Calculated properties

* rhombohedral Pb3CaTe4 [R-3m]: r2SCAN meta-GGA shear modulus of elasticity 25 GPa, modulus of elasticity in tension 63 GPa
* tetragonal MgAg2SiSe4 [I-42m], (001)-oriented surface: r2SCAN+rVV10 E_surf 0.40 J m⁻²
* tetragonal Pt6FeTa [P4/mmm]: r2SCAN meta-GGA maximum local magnetic moment 3.53 μB, saturation magnetisation μ_0M_s 0.40 T, absolute spin polarisation at the Fermi level 41 %, energy change from FM to the most stable non-FM ordering 18 meV per magnetic atom
* orthorhombic VYB4 [Pbam], (211)-oriented surface: r2SCAN+rVV10 vacuum work function 3.98 eV
* monoclinic Al3ZnSc2Ge4 [Pm]: r2SCAN meta-GGA ΔE_f -0.40 eV atom⁻¹
* Nd5Co2O12 [C2/m]: r2SCAN meta-GGA density 6.49 g/cm3, E_hull (compound itself excluded from the hull) 8 meV per atom, DOS at E_F 0.26 per eV per atom
* orthorhombic Ti8BiO7 [Cmmm]: r2SCAN meta-GGA bulk modulus K 165 GPa
* orthorhombic CdBa2Se3 [Pnma]: G₀W₀@r2SCAN (with r2SCAN's spin-orbit coupling added) calculated G0W0+SOC direct band gap 2.99 eV, lowest direct bandgap relative to the fundamental bandgap (one-shot GW with spin-orbit interaction) 0.00 eV
* monoclinic CdAg2GeSeS3 [Cm]: HSE06 hybrid DFT net magnetization 0.00 μ_B/atom
* monoclinic AuTeSe [P2/c], neutral vacancy on the Te sublattice (V_Te): r2SCAN+rVV10 net magnetic moment of the vacancy supercell relative to the pristine supercell 0.00 μB
* hexagonal Ga2Ti6P [P-62m]: r2SCAN meta-GGA density 5.32 g/cm3, E_hull (compound itself excluded from the hull) -10 meV per atom, cohesive energy 4.85 eV atom⁻¹, DOS at E_F 0.68 per eV per atom
* cubic Cd4Se3S [P-43m]: r2SCAN+rVV10 ΔE_f -0.74 eV atom⁻¹
* monoclinic MoAlO3 [P21/m]: r2SCAN+U+rVV10 net magnetization 0.00 μ_B/atom
* trigonal Co2BiO6 [P-31m]: DFT (PBEsol) bulk modulus K 136 GPa
* VNi6Al [P63/mmc]: r2SCAN meta-GGA calculated band-gap energy 0.00 eV
* monoclinic Sc3YO6 [P21/m], (30-1)-oriented surface: r2SCAN meta-GGA ionization potential (IP) 6.22 eV